* ordered Ba₀.₂₅Sr₀.₇₅O (Pm-3m): DD-r2SCANH+SOC calculated minimum direct band gap 5.019 eV
* alpha-tellurium dioxide, +2% (001) biaxial strain: HSE06 E_onset (α = 10 μm⁻¹) 4.590 eV, reflectivity at 589 nm 13.11 %, index of refraction n for 589 nm light 2.135, extinction coefficient k at 589 nm 0.000, index of refraction n for 193 nm light 1.919, extinction coefficient k at 193 nm 1.249; vs expt.: unstrained TeO2 (P41212): refractive index 2.27 (at 633 nm)
* HfFeAs (P-62m), same cell size and shape as NbFeAs: MS1 (remark: doubtful: it relaxed to a cell whose proportions differ from the given one's by over 8%) DOS near E_F (about ±0.2 eV) 0.800 states/eV per atom
* PdSnSe4 (P21/c): rVV10 DOS near E_F (about ±0.4 eV) 0.460 states/eV per atom, modulus of rigidity (Hill average) 12.05 GPa, modulus of elasticity (Hill average) 33.69 GPa, total energy with respect to the C2/m structure 66.50 meV/atom, Poisson's ratio ν_H in the Hill approximation 0.398, longitudinal acoustic velocity (polycrystalline average) 3.460 km/s
* Bi₂OS₂ (P4/nmm), -1.5% (001) biaxial strain: HSE06+D3 perpendicular strain ε_⊥ along the (001) normal 1.281 %
* Sc₄RhCo₂Mg (R-3m): PBEsol calculated band gap E_g 0.0 eV
* CSi₄ (I4₁/amd): HSEsol cell volume per atom 15 Å³/atom
* ordered Zr₀.₈Ti₀.₂Mg (P4/mmm), +1% (001) biaxial strain: r2SCAN perpendicular strain ε_⊥ along the (001) normal -1.428 %
* RbLiH2Br2Cl2 (C2), -1.2% uniaxial strain along [010]: LDA reciprocal of the direction-averaged inverse hole effective mass 2.232 mₑ
* Hf₂Ge (I4/mcm), under uniaxial strain of -3% in the [110] direction: MACE-MPA-0 (machine-learned potential) cell volume per atom 19 Å³/atom
* YInRu₂O₇ (Imma): r2SCAN (remark: not the ground state) DOS near E_F (about ±0.4 eV) 0.238 states/eV per atom, spin polarization P close to the Fermi level -95.07 %, largest local spin magnetic moment μ_spin 1.345 Bohr magnetons
* Yb₂Sc₂O (P4/mmm), at 8 GPa: OFR2 DOS near E_F (about ±0.2 eV) 1.182 states/eV per atom